Computed values

LaCu2Ni3 (space group P6/mmm) was studied in PET-OMat-S (machine-learned potential), where its ΔH_mix relative to LaNi₅ (P6/mmm) and LaCu₅ (P6/mmm) equals -26.30 meV/atom.